cubic Co7V in Fm-3m, #225, neutral cobalt vacancy defect (Va_Co) (next to 10 Co and 2 V), 32-atom cell by r²SCAN+rVV10 (remark: doubtful) => N(E) within ~0.4 eV of EF 0.798 states/eV per atom, degree of spin polarisation around EF -65.48 %, total spin magnetic moment of the cell 37.22 μ_B, maximum local spin moment 2.066 μ_B
monoclinic Ga3Y5 in C2/m, #12 by r2SCAN meta-GGA => N(E) within ~0.4 eV of EF 0.804 states/eV per atom
monoclinic AsS2SeSn4 in P2/m, #10, sulfur-site iodine (I_S) (site 1 of 2), 1 in 8 by r²SCAN+SOC => N(E) within ~0.4 eV of EF 0.291 states/eV per atom
tetragonal Al2Ni2PtRu in P4mm, #99, neutral ruthenium vacancy defect (Vac_Ru), 24-atom cell by v2-sregTM => N(E) within ~0.4 eV of EF 0.769 states/eV per atom
CaNiSnGe2 in Fmm2 by BLYP => N(E) within ~0.4 eV of EF 0.378 states/eV per atom
monoclinic Al6GaHf4Zn5 in Cm, #8, close pair by HSE06 hybrid DFT (remark: doubtful: the average over energy may be far from the value at the Fermi level itself, and can even change the other way) => N(E) within ~0.4 eV of EF 0.230 states/eV per atom
monoclinic S5Se5Ta2W3 in Cm, #8, selenium-site tellurium (Te_Se) (site 1 of 5), 1 in 15 by HSE06+D3(BJ) => N(E) within ~0.4 eV of EF 0.148 states/eV per atom
tetragonal CoHfInRh in I-4m2, #119, rhodium-site palladium (Pd_Rh), 1 in 8 by DFT (PBEsol) => N(E) within ~0.4 eV of EF 0.579 states/eV per atom, degree of spin polarisation around EF 0.71 %, total spin magnetic moment of the cell 0.372 μ_B, maximum local spin moment 1.052 μ_B
Sc3Ir2NiSn3 in P31m by LAK => N(E) within ~0.4 eV of EF 0.277 states/eV per atom
tetragonal Al2MnTi in P4/mmm, #123 by r2SCAN meta-GGA => N(E) within ~0.4 eV of EF 0.597 states/eV per atom, degree of spin polarisation around EF -20.56 %, maximum local spin moment 3.239 μ_B
Nb3Mo5 in Im-3m, Zr substituting for Nb, 1 in 12 by HSEsol => N(E) within ~0.4 eV of EF 0.477 states/eV per atom
Zr5P2Se4 in C2/m, neutral P interstitial, 33-atom cell by rVV10 => N(E) within ~0.4 eV of EF 0.382 states/eV per atom
orthorhombic AgAl3Cu4 in Pmma, #51 by DFT-LDA => N(E) within ~0.4 eV of EF 0.237 states/eV per atom
TiIrAl5 in P4/mmm, Ag substituting for Ir, 1 in 4 by WC => N(E) within ~0.4 eV of EF 0.479 states/eV per atom
Heusler Co2FeGe, iron-site titanium (Ti_Fe), 1 in 8 by r2SCAN meta-GGA => N(E) within ~0.4 eV of EF 0.240 states/eV per atom, degree of spin polarisation around EF 53.27 %, total spin magnetic moment of the cell 44 μ_B, maximum local spin moment 3.141 μ_B
hexagonal Co3Si in P6_3/mmc, #194, silicon-site silver (Ag_Si), 1 in 6 by HISS (remark: doubtful: the cells may be in different spin or electronic states, so their differences needn't come from the stated change) => N(E) within ~0.4 eV of EF 0.201 states/eV per atom
tetragonal PtSiZr4 in P4/mcc, #124 by vdW-DF3-opt2 => N(E) within ~0.4 eV of EF 1.020 states/eV per atom
Ta3NbPt12 in Fmm2 by N12 => N(E) within ~0.4 eV of EF 0.554 states/eV per atom
orthorhombic ordered FeCoPd2As0.5P1.5 in Fmm2, #42 by HSE06 hybrid DFT => N(E) within ~0.4 eV of EF 0.351 states/eV per atom
tetragonal Al3SiSr in I4mm, #107, silicon-site germanium (Ge_Si), 1 in 5 by r2SCAN meta-GGA => N(E) within ~0.4 eV of EF 0.371 states/eV per atom
tetragonal BaSe2Te in P4mm, #99, barium-site yttrium (Y_Ba), 1 in 8 by r2SCAN meta-GGA (remark: doubtful: the average over energy may be far from the value at the Fermi level itself, and can even change the other way) => N(E) within ~0.4 eV of EF 0.216 states/eV per atom
hexagonal ordered RhZn2Ge0.5Si0.5 in P-6m2, #187, neutral rhodium vacancy defect (Vac_Rh) (next to 3 Ge and 8 Zn), 32-atom cell by DFT (PBEsol) => N(E) within ~0.4 eV of EF 0.231 states/eV per atom
SrPtPd2As in C2/m, Y substituting for Sr, 1 in 6 by r2SCAN meta-GGA => N(E) within ~0.4 eV of EF 0.432 states/eV per atom
tetragonal AgIr3Sn4Sr2 in P-4m2, #115, neutral silver-on-tin antisite (Ag_Sn) (site 1 of 3), 30-atom cell by rev-vdW-DF2 => N(E) within ~0.4 eV of EF 0.601 states/eV per atom
monoclinic Hf2InTe4 in P2/m, #10, hafnium-site tantalum (Ta_Hf) (site 1 of 2), 1 in 8 by r²SCAN+SOC => N(E) within ~0.4 eV of EF 0.382 states/eV per atom
Hf3TaNb3C7 in Cm, neutral C vacancy (site 7 of 7), 42-atom cell by DFT (PBEsol) => N(E) within ~0.4 eV of EF 0.267 states/eV per atom
trigonal C2N3Nb3V2 in P3m1, #156, neutral carbon vacancy defect (Va_C) (next to 3 Nb and 3 V), 40-atom cell by HSE06 hybrid DFT => N(E) within ~0.4 eV of EF 0.346 states/eV per atom
RuNi3InSi7 in Amm2, middle pair by rev-vdW-DF2 => N(E) within ~0.4 eV of EF 0.289 states/eV per atom
tetragonal As2La2O2PdZn in P-4m2, #115, neutral lanthanum vacancy defect (Vac_La), 32-atom cell by r2SCAN meta-GGA => N(E) within ~0.4 eV of EF 0.356 states/eV per atom
cubic CoRuScZr in F-43m, #216, cobalt-site nickel (Ni_Co), 1 in 8 by BEEF-vdW => N(E) within ~0.4 eV of EF 0.506 states/eV per atom, degree of spin polarisation around EF 19.20 %, total spin magnetic moment of the cell 2.854 μ_B, maximum local spin moment 0.683 μ_B
tetragonal Au4CaCd2 in I4/mmm, #139 by MS-B86bl => N(E) within ~0.4 eV of EF 0.302 states/eV per atom
monoclinic Al3Ru8Ti5 in P2/m, #10, neutral ruthenium-on-titanium antisite (Ru_Ti) (next to 1 Al, 8 Ru and 5 Ti), 32-atom cell by optB88-vdW => N(E) within ~0.4 eV of EF 0.524 states/eV per atom